Simulation summary

| formula | space group | case | functional | remark | result | experimental value |
|---|---|---|---|---|---|---|
| Nb2Ru3Ag | R-3m | - | MS2 | doubtful: it includes the strain energy of another functional's geometry | E_f 0.26 eV/atom | - |
| AlGaSb₂ | Cm | - | DFT-PBEsol | - | average nearest-neighbor distance at the 4-coordinate Sb site 2.659 Å | - |
| AlAs₄Ga₅P₂ | R3 | at 6 GPa | PBEsol+D3 | - | hole effective mass m_h* harmonically averaged over directions 0.228 m0 | - |
| GaInO₃ | Cm | +1.5% axial strain along [010] at fixed cross-section | DFT-PBEsol | - | strain energy 1.646 meV atom⁻¹; uniaxial stress (tension positive) 3.315 GPa | - |
| rocksalt NY | Fm3̄m | +1.6% axial strain along [110] at fixed cross-section | RPBE | - | strain energy 3.577 meV atom⁻¹; uniaxial stress (tension positive) 4.688 GPa | - |
| Cd₂Cl₆Zn | - | isolated sheet, biaxial in-plane strain ε = +3.6% | PBE+D3 | - | strain energy 14.82 meV atom⁻¹; avg. in-plane σ_2D (tension > 0) 1.538 N/m | - |
| Al₂O₆PbZr | R32 | - | DFT-PBE | doubtful: it includes the strain energy of another functional's geometry | E_f -2.48 eV/atom | - |
| NaCl-type MoN | - | - | DFT-PBEsol | - | mass density 9.257 g/cm3; average nearest-neighbour interatomic distance 2.144 Å; length of lattice vector a 4.289 Å; average nearest-neighbor distance at the 6-coordinate Mo site 2.144 Å | MoN (B1 (rock-salt), Fm-3m): a = 4.21 Å (polycrystalline sputtered film, stoichiometric, X-ray diffraction); MoN (hexagonal): density 9.2 g/cm³ (298 K) |
| As₄Ga₃In | Amm2 | - | DFT (LDA) | - | atomic volume 23.7 Å^3/atom | - |
| cubic perovskite NaO₃Ta | - | applied [110]–[001] shear of +4.5% | DFT (LDA) | doubtful | hole effective mass m_h* harmonically averaged over directions 1.610 m0 | - |
| Mg₃Na₂P₂S | P4/mmm | using the Mg₃Ag₂P₂S cell parameters | DFT-PBEsol | - | electronic density of states near the Fermi level (within about 0.2 eV) 0.227 states/eV per atom | - |
| CuCrO2 | C2/m | -1% biaxial strain in the (001) plane | CHGNet 0.3.0 (machine-learned potential) | doubtful | strain energy 1.182 meV atom⁻¹; avg. in-plane stress (+ = tension) -1.680 GPa | - |